Simulation summary

At the transition-state theory on HSE06-D3(BJ)//r²SCAN+rVV10 level, bis(ethylcyclopentadienyl)ruthenium adsorbed on a full inhibitor layer of (3-aminopropyl)triethoxysilane (bound by APTES + H* → SiC7H18NO2* + C2H6O; 1.4 per nm²) on amorphous SiO2 surface with an OH density of 4.1 nm⁻² (1.45 nm² supercell) (remark: not checked against measurements; one patch of a glass that a learned potential made; the slab has a lower form; with estimated vibrations) shows a Arrhenius activation energy of molecular desorption (250 °C) of 0.78 eV, a log10 of the rate constant of molecular desorption in s⁻¹ (150 °C) of 8.9, a log10 of the rate constant of molecular desorption in s⁻¹ (250 °C) of 10.7 and a log10 of the rate constant of molecular desorption in s⁻¹ (350 °C) of 11.9.